DFT results

Fe6CoNi2Si3 [Imm2] by HSE12 (remark: doubtful: the reference from which the result counts may be unsound) -> energy of mixing ΔE_mix (reference states: Fe2CoSi and Fe2NiSi, both in space group F-43m) 14.60 meV/atom